Calculated properties

Within HSEsol, NaSrAs (P63/mmc) is found to have a formation energy per atom of -0.9 eV per atom.
orthorhombic cobalt orthovanadate was studied in r²SCAN+U+rVV10, where its formation energy per atom equals -1.9 eV per atom.